DFT results

compound; symmetry; case; method; remark; excess energy per unit surface area vs. the bulk and free H₂ molecules [J m-2]
SnSiGe2; R3m; (11-20) surface, 8.2 Å film, hydrogen-capped; MACE-MPA-0 (machine-learned potential); -; 0.202
(010) ordered Ge₀.₁₂₅Si₀.₈₇₅ surface; Cmm2; 9.5 Å film, hydrogen-capped; GGA-PBE; -; 0.423
Ge; P43212; (001) surface, 7.2 Å film, hydrogen-capped; GGA-PBE; -; 0.479
(110) diamond cubic Si surface; -; 13.6 Å film, hydrogen-capped; r2SCAN meta-GGA; doubtful: it includes the strain energy of another functional's geometry; 0.149